Simulation summary

r²SCAN+rVV10//rev-vdW-DF2 run on C atom adsorbed on Rh(111) at an I precoverage of 3.0 nm⁻², slab cell with a surface area of 1.01 nm² (remark: the same calculation in rev-vdW-DF2 missed its lab check on clean surfaces; the slab's lower magnetic state isn't used) finished: formation energy ΔE_f with respect to gaseous CH₄ and H₂ = 1.52 eV, coverage-induced change in adsorption energy from the clean surface (positive if weaker) = 0.12 eV
r²SCAN-D4//ωB97X-D3(BJ) run on gas-phase dissociative ionization e⁻ + Fe(chd)(CO)2 → Fe(CO)2 + chd⁺ + 2 e⁻, chd: 1,3-cyclohexadiene (remark: not checked against measurements; a ground state's spin is unsure) finished: 0 K thermochemical limit for the reaction = 10.43 eV
ωB97X-D3(BJ) run on gaseous CuCl(NMe3)⁺, doublet, cation of: chloro(trimethylamine)copper finished: zero-point vibrational energy (ZPVE) = 3.399 eV
rev-vdW-DF2//r²SCAN+rVV10 run on clean tungsten (110) surface, inhibitor layer of trichloro(propyl)silane (bound by Si(nPr)Cl3 → SiC3H7* + 3 Cl*), in-plane cell area 1.48 nm² (remark: r2SCAN+rVV10 missed its lab check on layers' densities and losses) finished: differential adsorption reaction energy per molecule, 0 → 0.7 molecules/nm² (negative = exothermic) = -4.98 eV, differential adsorption reaction energy per molecule, 0.7 → 1.3 molecules/nm² (negative = exothermic) = -4.72 eV
r²SCAN run on SiC [F4̄3m], (111) cleavage, cleavage between adjacent Si and C planes spaced 1.89 Å apart (remark: may depend on the slab's thickness) finished: unrelaxed cleavage energy at full separation = 7.482 J/m²
r²SCAN+rVV10 run on otherwise H-terminated Ge(110), band of the rock of SiH2 bonded to C and Ge (mixed with the rock of CH3 bonded to Si; one mode per cell) at the reacting site after the step SiH3CH3(g) → SiH2CH3* + H* (at two bonded surface atoms (bare Ge and bare Ge)), 1.4 nm² per periodic cell (remark: the product may have lower forms) finished: ω_harm = 454 cm^-1, vibrational wavenumber in the harmonic approximation with hydrogen exchanged for deuterium = 337 cm^-1
a mean-field microkinetic model on RPBE//rev-vdW-DF2 (worse than guessing on published processes) run on thermal ALD of Al3Ti on Al-terminated Al3Ti(110) from TiI4, then Al(N(CH3)2)3, then H2, doses: 10 Pa for 2 s then 100 Pa for 10 s then 100 Pa for 10 s, with 5 s purges (remark: this model missed its lab check; saturation is unsure, as dense layers rebuild the surface; no growth of Al3Ti, with solid TiC favoured; that may be false, as this functional puts deposition too far uphill) finished: net Al growth per cycle at 100 °C = -0.14 atoms/nm², net Ti growth per cycle at 100 °C = -0.045 atoms/nm²
ωB97M-V//ωB97X-D3(BJ) run on the gas-phase dissociation GaCl3(NHMe2)⁻ → GaCl2(NHMe2)⁻ + Cl (remark: not checked against measurements) finished: D(0 K) = 2.80 eV
LDA run on rock salt Al0.83Sc0.17N with Gd on 2.08% of the cation sites, stress-free, one quasi-random Al39Sc8GdN48 cell (remark: the same calculation in r2SCAN+rVV10 missed its lab check) finished: total energy difference with respect to the wurtzite phase = 131.5 meV per formula unit
r²SCAN+SOC run on ZrCo3B2 [R-3m], r2SCAN structure finished: a-axis ρ₀λ figure of merit in the constant-mean-free-path approximation = 31.0 ×10⁻¹⁶ Ω m², (ρ₀λ)_c, constant mean free path = 9.24 ×10⁻¹⁶ Ω m², product of bulk resistivity and electron mean free path ρ_0λ (constant λ, conductivity averaged over directions) = 17.4 ×10⁻¹⁶ Ω m²
HISS run on an O vacancy near the interface of amorphous Al2O3 on amorphous InGa3Zn2O8, 3.2 Å into the amorphous Al2O3 from interface 1, at a site bonded to 4 Al (remark: one site in one model; one charge is only metastable; the same calculation in HSE06 missed its lab check) finished: +1/0 CTL referenced to the VBM of amorphous InGa₃Zn₂O₈ = 4.54 eV
LC-ωPBE-D3(BJ)/SMD//B3LYP-D4 run on aqueous-phase attack of the OH⁻ ion that cleaves the Si–N bond of SiF₃-NHSi(OH)₃ (a cluster representing silicon nitride), associative pathway, 3 additional explicit waters, etchant concentration 1 mol/L (remark: this method missed its lab check; the change with temperature is unreliable; ωB97M-V's Si-N barriers are far below those from measured etch rates) finished: log10 k (Eyring, per bond, k in s⁻¹, 80 °C, 1 M etchant) = 3.4
ωB97M-V/SMD//B3LYP-D4 run on neutral aqueous hydrolysis of Ge(GeH₃)(SiH₃)(OH)–SiH₃ (a cluster mimicking SiGe) at the Ge–Si bond, competing direct path, no adduct formed, not the lowest path found, 3 extra explicit waters, pure water (remark: this method missed its lab check; rough, as a constrained structure stands in for a saddle; ωB97M-V's barriers for Ge and SiGe are far above those from measured etch rates) finished: maximum Gibbs energy rise from the reactants or any minimum to a later transition state at 25 °C = 169.7 kJ/mol
GGA-PBEsol run on LuPdSn [P6̄2m], r2SCAN-optimized geometry finished: ballistic-limit conductance per cross-sectional area, current crossing the (0001) plane = 0.510 ×10¹⁵ S/m², ballistic-limit conductance per cross-sectional area, current crossing the (101̄0) plane = 0.213 ×10¹⁵ S/m², ballistic-limit conductance per cross-sectional area, current crossing the (112̄0) plane = 0.206 ×10¹⁵ S/m², ballistic-limit conductance per cross-sectional area, current crossing the (101̄1) plane = 0.469 ×10¹⁵ S/m²
r²SCAN run on ZnTe [F4̄3m], antiphase boundary with (110) as its boundary plane, with in-plane displacement from the ideal configuration, normal strain ε_⊥ = −3%, including work against constant σ_⊥ (remark: not checked against measurements) finished: fault energy per unit area = 1225 mJ/m²
r²SCAN run on amorphous InGaZnO4 of low density (4.75 g/cm³), O atom (bonded to 3 In; 3.05 Å from the defect) at an O vacancy (charge 0; the missing O was bonded to 3 In; nearest metals In at 1.9 Å, In at 2.0 Å, In at 3.0 Å, Zn at 3.3 Å and In at 3.6 Å) (remark: such values missed their lab check; a learned potential made the glass) finished: ¹⁷O QCC (C_Q) = 4.19 MHz, quadrupolar asymmetry = 0.86
r²SCAN+rVV10 run on M-phase (P21/c) ZrO₂ (1̄11) film with 5 layers of metal ions and vacuum on both sides, surface loading of 3 H₂O for every 44 Å² of each face (remark: not checked against measurements) finished: average bond length of 3-fold coordinated surface O = 2.13 Å, Bader partial charge averaged over surface oxygen atoms bridging 3 cations = -1.32 e, average bond length of 4-fold coordinated surface O = 2.19 Å, Bader partial charge averaged over surface oxygen atoms bridging 4 cations = -1.36 e, average M–OH bond length for surface OH coordinated to 1 cation = 2.21 Å, average Bader charge of surface OH bonded to 1 cation = -0.71 e
r²SCAN+rVV10 run on amorphous fluorinated silicon oxide (SiOF) with 7 at.% fluorine (simulation cell Si₃₆F₈O₆₈), one Kr atom, at the transition state in the bottleneck of one simulation cell, centered 2.34 Å from the nearest atom of the unperturbed glass, shortest contact Kr···F 2.87 Å (remark: the glass is a bond-switching model) finished: atoms-in-molecules (AIM) charge on krypton = 0.02 e, Δr_max of the host atoms = 0.72 Å, deformation energy of the glass = 0.34 eV
ωB97M-V/SMD//B3LYP-D4 run on aqueous Si(SiH3)2(OH)-SiH3, before any attack on the bond shown by the dash finished: Si-Si WBO (bond to leaving group) = 0.95, q_IAO(central Si) = 0.52 e, IAO-derived partial atomic charge on the Si being displaced = 0.36 e, energy of the highest occupied molecular orbital = -9.275 eV, LUMO energy (may be a diffuse state) = 0.667 eV
r²SCAN-D4//PBE0-D3(BJ) run on gas-phase reaction Cr(PF3)5 → Cr(PF3)4 + PF3 (remark: this method missed its lab check) finished: BDE_298 = 182.5 kJ/mol
optB88-vdW on rev-vdW-DF2 geometries run on bare Mo(110) substrate, ordered monolayer of the phosphonic acid C6H7O3P (R-PO(OH)2 → RPO3* + H2, R = phenyl), grafting density 4.09 molecules/nm², 2 per simulation cell (remark: this kind of calculation missed its lab check; such changes were mostly too negative; noisy by about 0.05 eV) finished: Φ_coated − Φ_uncoated = -1.63 eV
ωB97M-V/SMD//B3LYP-D4 run on Si–O bond cleavage in Si(NH₂)₂(OH)-OSiH₃ (silicon oxynitride cluster model) via acid hydrolysis with H₃O⁺ in water, associative pathway, 3 additional explicit waters, etchant concentration 1 mol/L (remark: this method missed its lab check; probably overstates the barrier, as another protonated group would leave first) finished: maximum Gibbs energy rise from the reactants or any minimum to a later transition state at 25 °C = 56.2 kJ/mol, log10 k (Eyring, per bond, k in s⁻¹, 25 °C, 1 M etchant) = 2.9
transition-state theory on r²SCAN+rVV10 run on clean Si(001)-2×1, reaction SiH2Cl2(g) → SiHCl2* + H* (dissociative adsorption) at the two atoms of one dimer (bare Si and bare Si), 2.36 nm² cell (remark: this method missed its lab check on barriers) finished: log10 of the surface reaction rate constant in s⁻¹, starting from the adsorbed state, at 800 °C = 11.4, log10 of the surface reaction rate constant in s⁻¹, starting from the adsorbed state, at 1000 °C = 11.5
ωB97M-V//ωB97X-D3(BJ) run on gaseous GaH3(py), name: trihydrido(pyridine)gallium finished: cation relaxation energy (E_relaxed − E_neutral geometry) = -1.01 eV, energy change of the anion on relaxation from the neutral geometry = -0.27 eV